DFT results

crystal; symmetry; system; theory; remark; result
FeThAsN; P4/nmm, #129; Si interstitial (Si_i); r²SCAN; -; "single-atom silicon binding energy in the host -2.68 eV; lattice volume expansion due to a single silicon interstitial 20.4 Å³; change in total magnetic moment of the cell on adding one Si atom 0.00 μB"
cubic Ti2C; -; Si interstitial (Si_i); r²SCAN; -; "single-atom silicon binding energy in the host -0.77 eV; lattice volume expansion due to a single silicon interstitial 18.2 Å³; change in total magnetic moment of the cell on adding one Si atom 0.00 μB"
Al4Zr2C5; R-3m, #166; Si interstitial (Si_i); r²SCAN; with the framework broken; single-atom silicon binding energy in the host 0.37 eV
Ta6CN2; P-31m, #162; Si interstitial (Si_i); r²SCAN; with one N atom pushed out of its site, with the framework broken; single-atom silicon binding energy in the host -3.94 eV
ZnTi6N4; Cmcm; interstitial Si; r²SCAN; with one Zn atom pushed out of its site, with the framework broken; single-atom silicon binding energy in the host -4.00 eV
Fe7Mn2; P-3m1, #164; Si interstitial (Si_i); r²SCAN; with the framework broken; single-atom silicon binding energy in the host -0.73 eV
Gd2Si2O7; P21/c; interstitial Si; r²SCAN; with the framework broken; single-atom silicon binding energy in the host -4.26 eV
Ta2HfC2; Immm, #71; Si interstitial (Si_i); r²SCAN; -; "single-atom silicon binding energy in the host -1.32 eV; lattice volume expansion due to a single silicon interstitial 12.2 Å³; change in total magnetic moment of the cell on adding one Si atom 0.00 μB"
Y8Si11; Imm2, #44; Si self-interstitial (Si_i); r²SCAN; with the framework broken; single-atom silicon binding energy in the host -0.09 eV
Y3AlN; Pm-3m; interstitial Si; r²SCAN; with the framework broken; single-atom silicon binding energy in the host -0.96 eV
Pt2Ge3; Pnma, #62; Si interstitial (Si_i); r²SCAN; with the framework broken; single-atom silicon binding energy in the host -1.17 eV
Sr2GeO4; Pna21; interstitial Si; r²SCAN; with the framework broken; single-atom silicon binding energy in the host -1.54 eV